Ga3AlP2Sb2 (space group P3m1) (-2% uniaxial strain along [11-20]) was studied in PET-OMat-S (machine-learned potential), where its lowest q = 0 optical phonon frequency ν_opt (minus sign if imaginary) equals 36.70 cm-1.
Within r2SCAN, In2Al4P3Sb3 (space group P3m1) (on the lattice of In2Ga4P3Sb3) is found to have a lowest q = 0 optical phonon frequency ν_opt (minus sign if imaginary) of 34.45 cm-1.
Within LDA, CrAs2 (space group P-6m2, no. 187) is found to have a lowest q = 0 optical phonon frequency ν_opt (minus sign if imaginary) of 171.9 cm-1.
Within PET-OMAD-S (machine-learned potential), AgSn2 (space group Fm-3m, no. 225) (-0.8% biaxial strain in the (111) plane) is found to have a lowest q = 0 optical phonon frequency ν_opt (minus sign if imaginary) of 92.35 cm-1.
CuAgIn4 (space group P4/mmm, no. 123) was studied in r2SCAN, where its lowest q = 0 optical phonon frequency ν_opt (minus sign if imaginary) equals 68.82 cm-1.
NiAs-type MgTe (space group P63/mmc) (+0.5% biaxial strain in the (0001) plane) was studied in r2SCAN, where its lowest q = 0 optical phonon frequency ν_opt (minus sign if imaginary) equals 92.22 cm-1, its average ε∞ equals 7.593 and its directionally averaged long-wavelength refractive index equals 2.756.
Zn2AsBr (space group I-42d) (on the lattice of Zn2PBr) was studied in PBEsol, where its lowest q = 0 optical phonon frequency ν_opt (minus sign if imaginary) equals 39.18 cm-1, its average ε∞ equals 7.595 and its directionally averaged long-wavelength refractive index equals 2.756.
Within r2SCAN, Cu3Au-type TiIr3 (at 2 GPa) is found to have a lowest q = 0 optical phonon frequency ν_opt (minus sign if imaginary) of 131.4 cm-1.
Within r2SCAN+rVV10, NiRe2O8 (space group P-3m1) (+1% biaxial strain in the (0001) plane) is found to have a lowest q = 0 optical phonon frequency ν_opt (minus sign if imaginary) of -27.64 cm-1.
B4P2NSb (space group P-4m2, no. 115) was studied in GFN1-xTB (tight binding), where its lowest q = 0 optical phonon frequency ν_opt (minus sign if imaginary) equals 15.01 cm-1.
Within PET-OMat-S (machine-learned potential), D022 VNi3 is found to have a lowest q = 0 optical phonon frequency ν_opt (minus sign if imaginary) of 202.8 cm-1.
Zn3CdAl2P2N8 (space group P1, no. 1) was studied in HSE06, where its lowest q = 0 optical phonon frequency ν_opt (minus sign if imaginary) equals 112.5 cm-1.
BaLaPt2Zn2 (space group P-3m1, no. 164) was studied in MACE-MPA-0 (machine-learned potential), where its lowest q = 0 optical phonon frequency ν_opt (minus sign if imaginary) equals 54.17 cm-1.
Co2RhNi3Mg6 (space group Immm, no. 71) (-2% biaxial strain in the (001) plane) was studied in PET-MAD-S 1.6 (machine-learned potential), where its lowest q = 0 optical phonon frequency ν_opt (minus sign if imaginary) equals 77.01 cm-1.
Within r2SCAN, BaCaFe (space group P21/m, no. 11) is found to have a lowest q = 0 optical phonon frequency ν_opt (minus sign if imaginary) of 46.48 cm-1.
Within HISS, Sc2GeTe (space group P63/mmc, no. 194) is found to have a lowest q = 0 optical phonon frequency ν_opt (minus sign if imaginary) of 78.55 cm-1.